Calculated properties

crystal	method	remark	thermochemical threshold energy at 0 K [eV]
reaction As(SiH₃)₃(g) + e⁻ → As(SiH₃)₂(g) + SiH₃⁺(g) + 2e⁻	PBE0-D3(BJ)//ωB97X-D3(BJ)	not checked against measurements	11.07